crystal, space group, method, net magnetization [Bohr magnetons per atom]
TiNb3CrN5, No. 44, WC, 0.22